When the (100) surface plane of tetragonal Al1 Ca1 Ir2 Nb1 in I4̄m2 (6.2 Å slab) is calculated with r²SCAN, the density of states within about 0.2 eV of the Fermi level is 0.651 states/eV per atom.
When the (001) surface of ScZr8 in I4/mmm (6.6 Å film) is calculated with HSE, the density of states within about 0.2 eV of the Fermi level is 1.449 states/eV per atom.
We ran HISS on the (110) surface of MgSc2Co in P4/mmm (4.4 Å film) and found that its density of states within about 0.2 eV of the Fermi level is 0.404 states/eV per atom, its spin polarisation near the Fermi level is 83.71 % and its largest spin moment on one atom is 1.709 μB.
We ran r²SCAN on the (100) surface plane of tetragonal Ta8 Zn1 in I4/mmm (9.6 Å slab) and found that its density of states within about 0.2 eV of the Fermi level is 0.721 states/eV per atom.
When the (110) surface plane of tetragonal Co2 Fe3 in P4/mmm (7.9 Å slab) is calculated with GAM, the density of states within about 0.2 eV of the Fermi level is 0.713 states/eV per atom, the spin polarisation near the Fermi level is -58.60 % and the largest spin moment on one atom is 3.004 μB.
When the (001) surface plane of monoclinic P4 W1 in C2/c (8.1 Å slab) is calculated with r²SCAN, the density of states within about 0.2 eV of the Fermi level is 0.402 states/eV per atom.
We ran r²SCAN on the (112̄0) surface plane of rhombohedral Au1 C1 Nb2 in R3m (7.8 Å slab) and found that its density of states within about 0.2 eV of the Fermi level is 0.660 states/eV per atom.
When the (001) surface of NbGa in I41/amd (19.7 Å film) is calculated with LDA, the density of states within about 0.2 eV of the Fermi level is 0.562 states/eV per atom.
We ran r2SCAN+SOC on the (10-11) surface of Pd2CuIn4 in R-3m (7.3 Å film) and found that its density of states within about 0.2 eV of the Fermi level is 0.411 states/eV per atom.
When trigonal La1 Si2 Sr1 Zn2 in P3̄m1 is calculated with HSE, the density of states within about 0.2 eV of the Fermi level is 0.328 states/eV per atom.
We ran r2SCAN+rVV10 on the (10-10) surface of C14 HfFe2 in P63/mmc (8.4 Å film) and found that its density of states within about 0.2 eV of the Fermi level is 0.751 states/eV per atom, its spin polarisation near the Fermi level is -28.93 % and its largest spin moment on one atom is 2.987 μB.
When Ti4C3Bi in R-3m is calculated with HSE, the density of states within about 0.2 eV of the Fermi level is 0.598 states/eV per atom.